DFT results

wet-etch step in which aqueous OH⁻ breaks the Si-O bond of the SiO2 cluster model Si(OSiH3)F2-OSiH3, 3 extra explicit H2O, [etchant] = 1 M, associative pathway by B3LYP-D4/C-PCM (remark: this method missed its lab check) => ΔG(lower → upper point) at T = 25 °C using the barrier-determining pair from ωB97M-V 58.9 kJ/mol
the aqueous cleavage of the Si-F bond of SiH(SiH3)2-F (a cluster model of silicon after a halogen's etch) by OH⁻, 3 further explicit waters, etchant at 1 mol/L, associative path by B3LYP-D4/C-PCM (remark: this method missed its lab check; rough, as its top isn't a saddle) => ΔG(lower → upper point) at T = 25 °C using the barrier-determining pair from ωB97M-V 38.2 kJ/mol
silicon–carbon bond scission by the OH⁻ ion in water for SiC or SiCO modeled as the cluster Si(OH)3-CH2SiH3, 1 further explicit water, etchant at 1 mol/L, associative path by B3LYP-D4/C-PCM (remark: this method missed its lab check; with so few waters the separated reactants lie too high, so the etchant seems too reactive) => ΔG(lower → upper point) at T = 25 °C using the barrier-determining pair from ωB97M-V 116.9 kJ/mol
aqueous cleavage of the Ga-O bond of Ga(OH)2(H2O)-OIn(OH)2(H2O) (a cluster model of an oxide of In, Ga, Zn or Sn, such as IGZO or ITO) by H2O2 (keeping its O-O bond), 3 additional explicit water molecules, 1 M etchant, pathway in which the metal first binds the incoming group by B3LYP-D4/C-PCM (remark: this method missed its lab check; the metal has fewer neighbors than in many solids, so may react far more easily than its film; the metal may hold too few waters; ωB97M-V's barriers on metals are below measured ones; forms with a further bridge, which can be much lower, were left out) => ΔG(lower → upper point) at T = 25 °C using the barrier-determining pair from ωB97M-V 43.2 kJ/mol
Al–N bond cleavage in Al(OH)2(H2O)-NHAl(OH)2(H2O) (a cluster model of AlN) by F⁻ in aqueous solution, 3 additional explicit water molecules, 1 M etchant, pathway in which the metal first binds the incoming group by B3LYP-D4/C-PCM (remark: this method missed its lab check; the metal has fewer neighbors than in many solids, so may react far more easily than its film; the metal may hold too few waters; ωB97M-V's barriers on metals are below measured ones; forms with a further bridge, which can be much lower, were left out) => ΔG(lower → upper point) at T = 25 °C using the barrier-determining pair from ωB97M-V 56.2 kJ/mol
aqueous reaction of H2SO4 with Si(NHSiH3)2F–NHSiH3 (a molecular model of silicon nitride) to cleave the Si–N linkage, associative mechanism, 3 additional explicit waters, preformed etchant complex at 1 mol/L by B3LYP-D4/C-PCM (remark: this method missed its lab check; another path, with a much lower barrier, may be taken instead; ωB97M-V's Si-N barriers are far below those from measured etch rates) => ΔG(lower → upper point) at T = 25 °C using the barrier-determining pair from ωB97M-V 23.8 kJ/mol
the aqueous oxidation of the Ga-P bond of Ga(OH)2(H2O)-PH2 (a cluster model of GaP) by Cl2, 3 further explicit waters, etchant at 1 mol/L, multistep oxidation by B3LYP-D4/C-PCM (remark: this method missed its lab check; rough, as its top isn't a saddle; the metal has fewer neighbors than in many solids, so may react far more easily than its film; the metal may hold too few waters; ωB97M-V's barriers on metals are below measured ones) => ΔG(lower → upper point) at T = 25 °C using the barrier-determining pair from ωB97M-V 6.3 kJ/mol
HF2⁻ attack on the germanium model cluster GeH(GeH3)2-H in water with cleavage of the Ge–H bond, no further explicit waters, etchant at 1 mol/L, direct path with no adduct by B3LYP-D4/C-PCM (remark: this method missed its lab check; with so few waters the separated reactants lie too high, so the etchant seems too reactive; ωB97M-V's barriers for Ge and SiGe are far above those from measured etch rates) => ΔG(lower → upper point) at T = 25 °C using the barrier-determining pair from ωB97M-V 126.0 kJ/mol
Si–H bond scission by HF2⁻(aq) in the Si(OSiH3)2(SiH3)–H cluster representing the native oxide of Si, 3 extra explicit H2O, [etchant] = 1 M, associative pathway by B3LYP-D4/C-PCM (remark: this method missed its lab check; a lower path may exist) => ΔG(lower → upper point) at T = 25 °C using the barrier-determining pair from ωB97M-V 100.9 kJ/mol
the aqueous cleavage of the Ge-S bond of Ge(OH)3-SGeH3 (a cluster model of sulfur-passivated germanium) by acid hydrolysis with H3O⁺, 3 further explicit waters, etchant at 1 mol/L, associative path by B3LYP-D4/C-PCM (remark: this method missed its lab check; probably too high, as the hydronium must stay beside the bond) => ΔG(lower → upper point) at T = 25 °C using the barrier-determining pair from ωB97M-V 105.0 kJ/mol
the aqueous cleavage of the Si-Ge bond of Si(GeH3)(OH)2-GeH3 (a cluster model of SiGe) by HF with acetic acid, 3 further explicit waters, etchant at 1 mol/L, its parts already together, associative path by B3LYP-D4/C-PCM (remark: this method missed its lab check; ωB97M-V's barriers for Ge and SiGe are far above those from measured etch rates) => ΔG(lower → upper point) at T = 25 °C using the barrier-determining pair from ωB97M-V 64.1 kJ/mol
neutral Si–O bond hydrolysis in Si(OH)3–OSi(OH)3 (SiO2 cluster model) in water, 2 additional explicit water molecules, pure water, associative mechanism by B3LYP-D4/C-PCM (remark: this method missed its lab check) => ΔG(lower → upper point) at T = 25 °C using the barrier-determining pair from ωB97M-V 93.0 kJ/mol
the aqueous cleavage of the Si-O bond of Si(OSiH3)2(OCH3)-OSiH3 (a cluster model of SiO2) by water, 3 further explicit waters, in pure water, associative path by B3LYP-D4/C-PCM (remark: this method missed its lab check) => ΔG(lower → upper point) at T = 25 °C using the barrier-determining pair from ωB97M-V 91.7 kJ/mol
H3PO4-promoted aqueous Ge-Ge hydrolysis in germanium modeled as the GeH2(GeH3)-GeH3 cluster, explicit solvation by 3 extra waters, 1 molar etchant, direct channel, not via an adduct by B3LYP-D4/C-PCM (remark: this method missed its lab check; ωB97M-V's barriers for Ge and SiGe are far above those from measured etch rates) => ΔG(lower → upper point) at T = 25 °C using the barrier-determining pair from ωB97M-V 185.1 kJ/mol
aqueous GeCl3-OGeH3 + H2O2 reaction (Ge–O cleaved, etchant O–O bond preserved, GeO2 cluster model), 3 extra explicit H2O, [etchant] = 1 M, associative pathway by B3LYP-D4/C-PCM (remark: this method missed its lab check) => ΔG(lower → upper point) at T = 25 °C using the barrier-determining pair from ωB97M-V 63.7 kJ/mol
Si–O bond cleavage in Si(OH)F2-OSiH3 (a cluster model of SiO2) by aqueous F⁻ in the presence of NH4⁺, associative mechanism, 3 additional explicit waters, preformed etchant complex at 1 mol/L by B3LYP-D4/C-PCM (remark: this method missed its lab check) => ΔG(lower → upper point) at T = 25 °C using the barrier-determining pair from ωB97M-V 62.2 kJ/mol
the aqueous cleavage of the Si-Cl bond of Si(SiH3)3-Cl (a cluster model of silicon after a halogen's etch) by water (helped by F⁻), 3 further explicit waters, etchant at 1 mol/L, direct path with no adduct by B3LYP-D4/C-PCM (remark: this method missed its lab check; rough, as its top isn't a saddle) => ΔG(lower → upper point) at T = 25 °C using the barrier-determining pair from ωB97M-V 45.9 kJ/mol
Y–O bond cleavage in YF2(H2O)-OY(OH)2(H2O) (a cluster model of Y2O3) by HF in aqueous solution, 3 additional explicit water molecules, 1 M etchant, pathway in which the metal first binds the incoming group by B3LYP-D4/C-PCM (remark: this method missed its lab check; the metal has fewer neighbors than in many solids, so may react far more easily than its film; the metal may hold too few waters; ωB97M-V's barriers on metals are below measured ones; forms with a further bridge, which can be much lower, were left out) => ΔG(lower → upper point) at T = 25 °C using the barrier-determining pair from ωB97M-V 39.5 kJ/mol
Si–Si bond scission in Si(SiH3)(OH)2-SiH3 (Si cluster model) by aqueous HF in the presence of HCl, associative mechanism, 3 additional explicit waters, preformed etchant complex at 1 mol/L by B3LYP-D4/C-PCM (remark: this method missed its lab check) => ΔG(lower → upper point) at T = 25 °C using the barrier-determining pair from ωB97M-V 98.9 kJ/mol
the aqueous cleavage of the Si-N bond of Si(NH2)2F-NHSiH3 (a cluster model of silicon nitride) by HF, 2 further explicit waters, etchant at 1 mol/L, associative path by B3LYP-D4/C-PCM (remark: this method missed its lab check; probably overstates the barrier, as another protonated group would leave first; ωB97M-V's Si-N barriers are far below those from measured etch rates) => ΔG(lower → upper point) at T = 25 °C using the barrier-determining pair from ωB97M-V 63.1 kJ/mol
oxidation of the Si–H bond in the silicon cluster model SiH(SiH3)2–H by ClO⁻ in aqueous solution, 3 extra explicit H2O, [etchant] = 1 M, multistep oxidation pathway by B3LYP-D4/C-PCM (remark: this method missed its lab check) => ΔG(lower → upper point) at T = 25 °C using the barrier-determining pair from ωB97M-V 82.6 kJ/mol
aqueous cleavage of the P-O bond of [PH(O)2-OCH2CH3]⁻ by acid hydrolysis with H3O⁺, explicit solvation by 3 extra waters, 1 molar etchant, direct channel, not via an adduct by B3LYP-D4/C-PCM (remark: this method missed its lab check) => ΔG(lower → upper point) at T = 25 °C using the barrier-determining pair from ωB97M-V 104.8 kJ/mol
HF-mediated hydrolytic cleavage of the Si–F bond of Si(OH)2F-F in water, 3 extra explicit H2O, [etchant] = 1 M, associative pathway by B3LYP-D4/C-PCM (remark: this method missed its lab check) => ΔG(lower → upper point) at T = 25 °C using the barrier-determining pair from ωB97M-V 50.8 kJ/mol
aqueous cleavage of the Ge-O bond of Ge(GeH3)3-OH (a cluster model of germanium) by HF with H3O⁺, associative mechanism, 3 additional explicit waters, preformed etchant complex at 1 mol/L by B3LYP-D4/C-PCM (remark: this method missed its lab check) => ΔG(lower → upper point) at T = 25 °C using the barrier-determining pair from ωB97M-V 15.8 kJ/mol